Calculated properties

Crystal; Case; Functional; Remark; Result
amorphous Ta2O5 with 4.7 OH per nm², carrying the product of O-H* + Ru(dmbd)(CO)3 → O-Ru(CO)3(dmbd·H)*; reaction Ru(CO)3(dmbd·H)* + H2 → RuH(CO)3* + dmbd·H2, supercell area 1.27 nm², p_gas = 10 Pa; transition-state theory on r2SCAN+rVV10; "not checked against measurements; a higher saddle may lie on the way; one patch of a glass that a learned potential made; the precursor's own reaction is doubtful; the slab has a lower form"; "log10 of the net rate per site in s⁻¹, ignoring competing reactions (150 °C) -5.1; log10 of the net rate per site in s⁻¹, ignoring competing reactions (250 °C) -3.6; log10 of the net rate per site in s⁻¹, ignoring competing reactions (350 °C) -2.5; log10 of the net rate per site in s⁻¹, ignoring competing reactions (450 °C) -1.7"
β-Si3N4(0001) slab carrying 6.0 OH and 6.0 NH surface groups per nm²; reaction O-H* + SiMe3(NMe2) → O-SiMe3* + HNMe2 (SiMe3(NMe2) = (dimethylamino)trimethylsilane), supercell area 1.50 nm², p_gas = 10 Pa; transition-state theory on optB88-vdW//r2SCAN+rVV10; "r2SCAN+rVV10 missed its lab check on sticking probabilities; a higher saddle may lie on the way; the saddle covers only part of the step; the slab has a lower form"; "log10 of the net rate per site in s⁻¹, ignoring competing reactions (150 °C) 0.8; log10 of the net rate per site in s⁻¹, ignoring competing reactions (250 °C) 0.1; log10 of the net rate per site in s⁻¹, ignoring competing reactions (350 °C) -0.4; log10 of the net rate per site in s⁻¹, ignoring competing reactions (450 °C) -0.7"
pristine (100) surface of TiN; "reaction [C2H5O]* + Ru(dmbd)(CO)3 → [C2H5O]Ru(dmbd)(CO)2* + CO (Ru(dmbd)(CO)3 = tricarbonyl(2,3-dimethylbutadiene)ruthenium) at a full inhibitor layer of ethanol (bound by EtOH → C2H5O* + ½ H2; 6.7 per nm²), supercell area 1.78 nm², p_gas = 10 Pa"; transition-state theory on rev-vdW-DF2//r2SCAN+rVV10; "not checked against measurements; from a constrained structure, not a true saddle; the final products' energy is unknown; with estimated vibrations"; "log10 of the net rate per site in s⁻¹, ignoring competing reactions (150 °C) -67.8; log10 of the net rate per site in s⁻¹, ignoring competing reactions (250 °C) -55.5; log10 of the net rate per site in s⁻¹, ignoring competing reactions (350 °C) -47.1"
amorphous SiO2 with 4.1 OH per 100 Å² of surface; "reaction O-[C3H9Si]* + Si2Cl6 → O-Si(SiCl3)Cl2* + [C3H9Si]Cl at a full inhibitor layer of (dimethylamino)trimethylsilane (bound by SiMe3(NMe2) + H* → SiC3H9* + C2H7N; 2.8 per nm²), less one molecule per cell,, supercell area 1.45 nm², p_gas = 10 Pa"; transition-state theory on rev-vdW-DF2//r2SCAN+rVV10; "not checked against measurements; a higher saddle may lie on the way; one patch of a glass that a learned potential made; the slab has a lower form; with estimated vibrations"; "log10 of the net rate per site in s⁻¹, ignoring competing reactions (250 °C) -20.3; log10 of the net rate per site in s⁻¹, ignoring competing reactions (400 °C) -16.1; log10 of the net rate per site in s⁻¹, ignoring competing reactions (550 °C) -13.4"
amorphous TiO2 with 4.1 OH per 100 Å² of surface; "reaction O-H* + HfCl4 → O-HfCl3* + HCl at a full inhibitor layer of trimethoxy(propyl)silane (bound by Si(nPr)(OMe)3 + H* → SiC5H13O2* + CH4O; 2.0 per nm²), supercell area 1.46 nm², p_gas = 10 Pa"; transition-state theory on ωB97M-V//r2SCAN+rVV10; "not checked against measurements; from a constrained structure, not a true saddle; one patch of a glass that a learned potential made; the rate leaves out the wait in a deeper state, so may be far too fast; the top may be a constrained point on the way into the layer; with estimated vibrations"; "log10 of the net rate per site in s⁻¹, ignoring competing reactions (150 °C) 1.1; log10 of the net rate per site in s⁻¹, ignoring competing reactions (250 °C) 3.3; log10 of the net rate per site in s⁻¹, ignoring competing reactions (350 °C) 3.4"
W (110), bare; "reaction HfCpCl3 → Hf(C5H5)Cl2* + Cl* (HfCpCl3 = trichloro(cyclopentadienyl)hafnium) at a full inhibitor layer of aniline (bound by aniline → C6H6N* + ½ H2; 2.0 per nm²), less one molecule per cell,, supercell area 1.48 nm², p_gas = 10 Pa"; transition-state theory on optB88-vdW//r2SCAN+rVV10; "not checked against measurements; an upper limit; with estimated vibrations"; "log10 of the net rate per site in s⁻¹, ignoring competing reactions (150 °C) 4.1; log10 of the net rate per site in s⁻¹, ignoring competing reactions (250 °C) 4.1; log10 of the net rate per site in s⁻¹, ignoring competing reactions (350 °C) 4.0"
Ru (0001), bare; "reaction Ru(tmm)(CO)3 → Ru(tmm)(CO)2* + CO* (Ru(tmm)(CO)3 = tricarbonyl(trimethylenemethane)ruthenium) at a full inhibitor layer of ethanol (bound by EtOH → C2H5O* + ½ H2; 5.7 per nm²), supercell area 1.57 nm², p_gas = 10 Pa"; transition-state theory on optB88-vdW//r2SCAN+rVV10; "not checked against measurements; from a constrained structure, not a true saddle; the inhibitors move aside, over an unknown barrier; the top may be a constrained point on the way into the layer; with estimated vibrations"; "log10 of the net rate per site in s⁻¹, ignoring competing reactions (150 °C) -19.8; log10 of the net rate per site in s⁻¹, ignoring competing reactions (250 °C) -16.2; log10 of the net rate per site in s⁻¹, ignoring competing reactions (350 °C) -13.7"
Mo (110), bare; "reaction Mo(NtBu)2(NMe2)2 → Mo(NtBu)(NMe2)2* + NtBu* (Mo(NtBu)2(NMe2)2 = bis(tert-butylimido)bis(dimethylamido)molybdenum) at a full inhibitor layer of acetic acid (bound by AcOH → C2H3O* + O* + ½ H2; 3.9 per nm²), less one molecule per cell,, supercell area 1.54 nm², p_gas = 10 Pa"; transition-state theory on r2SCAN+rVV10; "not checked against measurements; from a constrained structure, not a true saddle; the inhibitors move aside, over an unknown barrier; with estimated vibrations"; "log10 of the net rate per site in s⁻¹, ignoring competing reactions (150 °C) -9.3; log10 of the net rate per site in s⁻¹, ignoring competing reactions (250 °C) -8.7; log10 of the net rate per site in s⁻¹, ignoring competing reactions (350 °C) -8.3"
amorphous HfO2 with 6.7 OH per 100 Å² of surface; "reaction O-H* + Ru(tmm)(CO)3 → O-Ru(CO)3(tmm·H)* (Ru(tmm)(CO)3 = tricarbonyl(trimethylenemethane)ruthenium) at a full inhibitor layer of trimethoxy(propyl)silane (bound by Si(nPr)(OMe)3 + H* → SiC5H13O2* + CH4O; 2.5 per nm²), less one molecule per cell,, supercell area 1.19 nm², p_gas = 10 Pa"; transition-state theory on ωB97M-V//r2SCAN+rVV10; "not checked against measurements; one patch of a glass that a learned potential made; other bonds change too; with estimated vibrations"; "log10 of the net rate per site in s⁻¹, ignoring competing reactions (150 °C) -13.6; log10 of the net rate per site in s⁻¹, ignoring competing reactions (250 °C) -11.3; log10 of the net rate per site in s⁻¹, ignoring competing reactions (350 °C) -9.8"
Pt (111), bare; "reaction Mo(NMe2)4 → C8H23MoN4* + H* (by C-H scission; Mo(NMe2)4 = tetrakis(dimethylamido)molybdenum), supercell area 1.07 nm², p_gas = 10 Pa"; transition-state theory on optB88-vdW//r2SCAN+rVV10; "r2SCAN+rVV10 missed its lab check on sticking probabilities; assumes that the H is carried off; its electronic state is in doubt; with estimated vibrations"; "log10 of the net rate per site in s⁻¹, ignoring competing reactions (150 °C) 4.2; log10 of the net rate per site in s⁻¹, ignoring competing reactions (250 °C) 4.1; log10 of the net rate per site in s⁻¹, ignoring competing reactions (350 °C) 4.1; log10 of the net rate per site in s⁻¹, ignoring competing reactions (450 °C) 4.1"
amorphous Al2O3 with 7.2 OH per nm²; "reaction C4H4N* + H2 → pyrrole + H* at a full inhibitor layer of pyrrole (bound by pyrrole + OH* → C4H4N* + H2O; 2.7 per nm²), 1.11 nm² cell, gas at 10 Pa"; transition-state theory on r2SCAN+rVV10; "this method missed its lab check on layers' densities and losses; a higher saddle may lie on the way; one patch of a glass that a learned potential made; the slab has a lower form"; "log10 of the net rate per site in s⁻¹, ignoring competing reactions (150 °C) -17.3; log10 of the net rate per site in s⁻¹, ignoring competing reactions (250 °C) -13.5; log10 of the net rate per site in s⁻¹, ignoring competing reactions (350 °C) -11.0; log10 of the net rate per site in s⁻¹, ignoring competing reactions (450 °C) -9.2"
Cu (111), bare; "reaction MoCl5 → MoCl4* + Cl* at a full inhibitor layer of 3-hexyne (bound by hexyne → C6H9* + ½ H2; 2.7 per nm²), supercell area 1.48 nm², p_gas = 10 Pa"; transition-state theory on optB88-vdW//r2SCAN+rVV10; "not checked against measurements; from a constrained structure, not a true saddle; the inhibitors move aside, over an unknown barrier; the product can fall back, so it assumes a further step that takes 1 s; with estimated vibrations"; "log10 of the net rate per site in s⁻¹, ignoring competing reactions (250 °C) 2.4; log10 of the net rate per site in s⁻¹, ignoring competing reactions (400 °C) 1.3; log10 of the net rate per site in s⁻¹, ignoring competing reactions (550 °C) -1.3"